With r2SCAN, we obtain for BaCaF4 (space group I41/amd) a me* of 0.53 m_e.